Simulation summary

Al3GaN4 (No. 115), +2% biaxial strain in the (100) plane, other dimensions held
functional: r2SCAN
mean distance to the closest neighbouring atom: 1.919 Å
minimum first-shell distance around Ga: 1.966 Å
maximum distance from Ga to its first-shell neighbors: 1.977 Å

AlTaNb (No. 74), on the lattice of NbWAl
functional: r2SCAN
mean distance to the closest neighbouring atom: 2.732 Å
Ta-site bond length averaged over the 6 nearest neighbours: 2.597 Å

NbSr2O4 (No. 139), +2% uniaxial strain along [110], other dimensions held
functional: r2SCAN
mean distance to the closest neighbouring atom: 2.153 Å
minimum first-shell distance around Sr: 2.434 Å
maximum distance from Sr to its first-shell neighbors: 2.434 Å

BaAs3 (C2/m), +1.6% biaxial strain in the (001) plane, other dimensions held
functional: r2SCAN
mean distance to the closest neighbouring atom: 2.673 Å
minimum first-shell distance around Ba: 3.307 Å
maximum distance from Ba to its first-shell neighbors: 3.814 Å

ZnSnSe2 (No. 186), on the lattice of SnZnS2
functional: r2SCAN+rVV10
mean distance to the closest neighbouring atom: 2.471 Å
average Se-site bond length (first coordination sphere): 2.530 Å

Cu2ZrHf (No. 99), on the lattice of HfZrAg2
functional: r2SCAN
mean distance to the closest neighbouring atom: 2.837 Å
Cu-site bond length averaged over the 14 nearest neighbours: 3.083 Å

Rh2TaMg (No. 123), on the lattice of MgWRh2
functional: PBEsol
mean distance to the closest neighbouring atom: 2.696 Å
Ta-site bond length averaged over the 12 nearest neighbours: 2.741 Å

Mo2Ti2S5Se3 (No. 156), +3.38% shear strain between [11-20] and [1-100]
functional: r2SCAN+D3(BJ)
mean distance to the closest neighbouring atom: 2.433 Å
minimum first-shell distance around S: 2.382 Å
maximum distance from S to its first-shell neighbors: 2.448 Å